DFT results

DFT (r2SCAN) predicts that Cu substituting for Zn (site 2 of 5) in MgZn5S3Te3 (Pm) (1 in 10) has a unit-cell parameter a of 7.066 Å, a b-axis lattice constant of 4.070 Å, a unit-cell parameter c of 10.05 Å, a doped-site bond distance d<sub>avg</sub>, averaged over the 4 nearest neighbours of 2.478 Å and a volume change per atom of -1.321 %.
PBE+D3(BJ) predicts that BiSb3Se2Te4 (Cm) has a unit-cell parameter a of 7.310 Å, a b-axis lattice constant of 4.219 Å and a unit-cell parameter c of 19.71 Å.
rev-vdW-DF2 predicts that a Bi-on-Pt substitution (Bi<sub>Pt</sub>) in SnPtS<sub>4</sub> (P3m1) (1 out of 4) has a substitution energy E<sub>sub</sub> of 1.11 eV.
In the lab, Fe0.5Ni0.5 (alloy, Fm-3m) shows an ordered moment of 2.6 μB (for Fe, neutron diffraction and magnetometry). DFT-LDA predicts that L10 NiFe (P4/mmm) has a density of states within about 0.2 eV of the Fermi energy of 0.641 states/eV per atom, an avg. Fermi velocity v<sub>F</sub> of 4.763 10⁵ m/s, a spin polarization ratio near the Fermi energy of -52.11 % and a largest single-site spin moment (m<sub>max</sub>) of 2.765 Bohr magnetons.
PBE+D3(BJ) gives MgCdSSe (P3m1) a calculated band gap of 1.84 eV.
MACE-MPA-0 (machine-learned potential) predicts that the (11-20) surface of Ce2NiSi3 (P-6m2) (6.0 Å film) has an E<sub>surf</sub> of 1.27 J/m^2.
Experiment gives ZnTe (F-43m) a surface energy of 0.56 J/m² ((110) face, fracture energy, fracture experiments). MACE-MPA-0 (machine-learned potential) gives the (11-20) face of wurtzite zinc telluride (P6<sub>3</sub>mc) (d<sub>slab</sub> = 6.5 Å) an E<sub>surf</sub> of 0.18 J/m^2.
DFT (PBE) predicts that NaLi<sub>2</sub>N<sub>3</sub>O<sub>6</sub> (Imm2) (remark: doubtful: the cell and its end members may not have kept one structure) has an energy relative to the composition-weighted average of NaNO<sub>2</sub> and LiNO<sub>2</sub> in their Imm2 forms of 11.47 meV/atom.
r2SCAN+D4 predicts that Hg substituting for B in BAl3N4 (P-43m) (1 in 4) has a largest single-site spin moment (m<sub>max</sub>) of 0.086 Bohr magnetons.
DFT (PBE) predicts that the (110) face of MnPtSb (F-43m) (d<sub>slab</sub> = 8.8 Å) has a total magnetic moment per atom of 1.35 Bohr magnetons per atom.
DFT (PBE) predicts that beta-tin silicon has a unit-cell parameter a of 4.807 Å and a unit-cell parameter c of 2.657 Å.
As measured, bulk TiO2 (brookite, Pbca) has a band gap of 3.0 eV. hybrid DFT (HSE06) predicts that the (010) face of brookite titania (Pbca) (d<sub>slab</sub> = 9.3 Å) has a calculated direct gap E<sub>g</sub>,dir of 4.210 eV.